| Crystal | Functional | Remark | Result |
|---|---|---|---|
| amorphous Sb2Te3 | r2SCAN+rVV10 | a learned potential made the glass | harmonic heat capacity (500 K) 0.197 J/(g K); harmonic heat capacity (600 K) 0.198 J/(g K) |
| amorphous boron silicon titanium oxide (B0.54Si0.31Ti0.15O1.73) | r2SCAN+rVV10 | a learned potential made the glass | harmonic heat capacity (500 K) 1.04 J/(g K); harmonic heat capacity (600 K) 1.12 J/(g K) |
| amorphous Si58B42 oxide | r2SCAN+rVV10 | a learned potential made the glass; the cells have voids | harmonic heat capacity (500 K) 1.05 J/(g K); harmonic heat capacity (600 K) 1.13 J/(g K) |
| amorphous SiC2.565N0.783 (ρ = 2.581 g/cm³) | r2SCAN+rVV10 | a learned potential made the glass | harmonic heat capacity (100 K) 0.149 J/(g K); harmonic heat capacity (150 K) 0.306 J/(g K); harmonic heat capacity (200 K) 0.464 J/(g K); harmonic heat capacity (250 K) 0.610 J/(g K); harmonic heat capacity (300 K) 0.739 J/(g K); harmonic heat capacity (400 K) 0.945 J/(g K) |
| amorphous Te-Ge-Se (44 at.% Ge and 6 at.% Se, balance Te) | r2SCAN+rVV10 | a learned potential made the glass | harmonic heat capacity (100 K) 0.194 J/(g K); harmonic heat capacity (150 K) 0.220 J/(g K); harmonic heat capacity (200 K) 0.231 J/(g K); harmonic heat capacity (250 K) 0.237 J/(g K); harmonic heat capacity (300 K) 0.240 J/(g K); harmonic heat capacity (400 K) 0.244 J/(g K) |
| amorphous Si59Al24Ba17 oxide | r2SCAN+rVV10 | a learned potential made the glass | harmonic heat capacity (500 K) 0.747 J/(g K); harmonic heat capacity (600 K) 0.790 J/(g K) |
| amorphous As-Se-Sn-Sb (30 at.% Se, 15 at.% Sn and 5 at.% Sb, balance As) | r2SCAN+rVV10 | a learned potential made the glass | harmonic heat capacity (500 K) 0.289 J/(g K); harmonic heat capacity (600 K) 0.290 J/(g K) |
| amorphous tantalum lanthanum hafnium oxide (Ta0.87La0.07Hf0.06O2.4) | r2SCAN+rVV10 | a learned potential made the glass | harmonic heat capacity (500 K) 0.345 J/(g K); harmonic heat capacity (600 K) 0.358 J/(g K) |
| amorphous Se-Ge-Si-Sb (20 at.% Ge, 16 at.% Si and 7 at.% Sb, balance Se) | r2SCAN+rVV10 | a learned potential made the glass | harmonic heat capacity (500 K) 0.334 J/(g K); harmonic heat capacity (600 K) 0.337 J/(g K) |
| amorphous aluminum germanium zirconium oxide (Al0.75Ge0.2Zr0.05O1.625) | r2SCAN+rVV10 | a learned potential made the glass | harmonic heat capacity (100 K) 0.208 J/(g K); harmonic heat capacity (150 K) 0.353 J/(g K); harmonic heat capacity (200 K) 0.479 J/(g K); harmonic heat capacity (250 K) 0.582 J/(g K); harmonic heat capacity (300 K) 0.663 J/(g K); harmonic heat capacity (400 K) 0.775 J/(g K) |
| amorphous Si54P29Ba17 oxide | r2SCAN+rVV10 | a learned potential made the glass | harmonic heat capacity (100 K) 0.242 J/(g K); harmonic heat capacity (150 K) 0.352 J/(g K); harmonic heat capacity (200 K) 0.443 J/(g K); harmonic heat capacity (250 K) 0.519 J/(g K); harmonic heat capacity (300 K) 0.583 J/(g K); harmonic heat capacity (400 K) 0.680 J/(g K) |
| amorphous Fe68B16Ni12Mo2Si2 | r2SCAN | a learned potential made the glass | harmonic heat capacity (100 K) 0.233 J/(g K); harmonic heat capacity (150 K) 0.329 J/(g K); harmonic heat capacity (200 K) 0.385 J/(g K); harmonic heat capacity (250 K) 0.420 J/(g K); harmonic heat capacity (300 K) 0.442 J/(g K); harmonic heat capacity (400 K) 0.467 J/(g K) |